First-principles data

At the PBE0-D3(BJ)//ωB97X-D3(BJ) level, the gas-phase dissociative ionization e⁻ + Cu(NMe2) → Cu + NMe2⁺ (rearranged) + 2 e⁻ (remark: not checked against measurements) shows a thermochemical threshold at 0 K of 7.58 eV.
According to r2SCAN on HSE06 geometries, interstitial Ru in α-Al2O3 (R-3c) (charge +1, spin 1/2, about Ci symmetry, nucleus: Al with 6 O at 1.82 to 1.99 Å, 3.73 Å from the atom with the most spin, mean of 2 alike) (remark: the isotropic part lacks core polarization) has a ²⁷Al isotropic hyperfine coupling constant of 10.9 MHz and an axial part b of the aluminum-27 hyperfine interaction (A∥ = A<sub>iso</sub> + 2b) of 1.09 MHz.